Simulation summary

With PBE0-D3(BJ), we obtain for the gas-phase reaction InH2(OMe) → InH + MeOH a magnitude of the transition state's imaginary frequency of 1290 cm-1, a In-H distance in the transition state (breaking bond) of 1.768 Å, a In-O distance in the transition state (breaking bond) of 2.173 Å and a O-H distance in the transition state (forming bond) of 1.512 Å.

With scalar-relativistic r²SCAN, we obtain for a pair of neutral Cl and Cs atoms in vacuum (lowest state identified, spin-unrestricted SCF) an expectation value of S² (1.2 Å apart) of 2.00, an expectation value of S² (1.3 Å apart) of 2.00, an expectation value of S² (1.4 Å apart) of 0.00, an expectation value of S² (1.5 Å apart) of 0.00, an expectation value of S² (1.6 Å apart) of 0.00 and an expectation value of S² (1.8 Å apart) of 0.00.

With HSE06 on r²SCAN geometries, we obtain for a Ga atom (bonded to 4 O; 3.46 Å from the defect) at an O vacancy holding two H (charge 0; as two H on metals; the missing O was bonded to 1 In and 3 Zn; nearest metals Zn at 1.9 Å, In at 2.0 Å, Zn at 2.1 Å, Zn at 2.9 Å and Zn at 3.1 Å) in InGaZnO4 in a low-density amorphous state at 4.75 g/cm³ (remark: such values missed their lab check; a learned potential made the glass; the sign means little, as η is near 1) a quadrupole coupling C_Q of ⁷¹Ga of 33.7 MHz.

With HSE06 (partly with r²SCAN force constants) + T-matrix and Boltzmann transport, we obtain for an interstitial iron atom in zinc blende Ge0.5Si0.5 [F-43m] (ordered structure, neutral charge state, 2 unpaired electrons, defect concentration 1×10²⁰ cm⁻³) (remark: the same calculation in r2SCAN missed its lab check; leaves out scattering by the defect's spin or reorientation; from a small supercell, whose images affect the defect strongly; the real, disordered material conducts heat much less well) a lattice thermal conductivity at 300 K (with only the defect's force-constant change, as if it had no mass) of 99.4 W/(m K).

Calculations on the CoCl2/purge/Al(N(CH3)2)3/purge/H2/purge sequence for thermal ALD of CoAl on Al/Co-terminated CoAl(110) (doses: 10 Pa for 2 s then 100 Pa for 10 s then 100 Pa for 10 s, with 5 s purges) with a mean-field microkinetic model on rev-vdW-DF2 (worse than guessing on published processes) (remark: this model missed its lab check; growth from the precursor alone may be false; unlimited, CVD-like growth from an endless supply of gas; the amount may depend on the film's assumed reach) yield a net Al growth per cycle (400 °C) of 52 atoms/nm² and a net Co growth per cycle (400 °C) of 51 atoms/nm².

Calculations on an O vacancy with added N near the interface of amorphous HfO2 on amorphous In3GaZn2O8 (6.4 Å into the amorphous In3GaZn2O8 from interface 1) with HISS (remark: one site in one model; a metastable level in HSE06; the glass itself may hold the carrier; includes a wider rearrangement of the stack; the same calculation in HSE06 missed its lab check) yield a transition level above valence band of amorphous In3GaZn2O8 (+2/+1) of 3.04 eV.

With harmonic transition-state theory on optB88-vdW//rev-vdW-DF2, we obtain for the fragmentation of surface-bound Mo(HBr)(NH2)Br2 into surface-bound Mo(NH2)Br2 and HBr on the (001) face of beta-Mo2N terminated by molybdenum and nitrogen (remark: the same calculation in rev-vdW-DF2 missed its lab check on barriers) a log10 of the forward rate constant in s⁻¹ (200 °C) of 8.7, a log10 of the forward rate constant in s⁻¹ (300 °C) of 9.5, a log10 of the forward rate constant in s⁻¹ (400 °C) of 10.0 and a log10 of the backward rate constant in s⁻¹ (300 °C, per site at unit coverages) of 8.2.

With B2GP-PLYP-D3(BJ)//ωB97X-D3(BJ), we obtain for gaseous ZrOCl (name: chlorooxozirconium) (remark: not checked against measurements) a vertical ionization energy of 7.18 eV, an adiabatic ionization energy of 7.16 eV, a vertical electron affinity of 1.45 eV, an adiabatic electron affinity of 1.46 eV and an anion vertical detachment energy of 1.49 eV.

Calculations on a nitrogen substitutional on oxygen in ordered Hf0.5Zr0.5O2 [Pc] (polar orthorhombic phase, Hf and Zr in alternate (001) planes, charge +1, on the O site with 2 Hf at 2.04 to 2.13 Å and 1 Zr at 2.17 Å, atom: N with 1 O at 1.54 Å, 2 Hf at 2.15 to 2.20 Å and 2 Zr at 2.29 to 2.91 Å, part of the defect) with r²SCAN ΔSCF (remark: such values missed their lab check) yield a core-level N 1s binding-energy shift (relative to N on O's site at charge -1) of 2.69 eV, an initial-state part of the N 1s shift (relative to N on O's site at charge -1) of 2.41 eV and a final-state (screening) part of the N 1s shift (relative to N on O's site at charge -1) of 0.28 eV.

With LAK on r²SCAN geometries, we obtain for 3C-SiC (F-43m) with Sb on 0.926% of the C sites (4.5×10²⁰ cm⁻³) (periodic array of neutral dopants, at the undoped r2SCAN lattice, no spin-orbit coupling) (remark: the same calculation in HSE06 missed its lab check) an optical effective mass (undoped host with as many electrons in rigid bands) of 0.337 m_e and a unscreened plasma energy (undoped host with as many electrons in rigid bands) of 1.35 eV.

Calculations on Cl substituting for one Al atom at a depth of 4.3 Å in Al/Rh-terminated RhAl(110) with rev-vdW-DF2 yield a height of Cl above the clean surface's top atoms of -4.23 Å, a displacement of Cl from the lattice site of 0.08 Å, a distance from Cl to the nearest Rh of 2.55 Å, a distance from Cl to the nearest Al of 3.00 Å, a Bader charge of Cl of -0.44 e and a largest displacement of a host atom of 0.08 Å.

With hybrid DFT (HSE06), we obtain for an O vacancy close to the o-Hf0.5Zr0.5O2(100)/a-SiO2 heterointerface (interface 2, 4.5 Å deep in orthorhombic Hf0.5Zr0.5O2, 1 bonds to Hf and 2 to Zr) (remark: one site in one model; this method missed its lab check) a mass-weighted displacement ΔQ between the charge states (0/-2) of 5.5 amu^½ Å.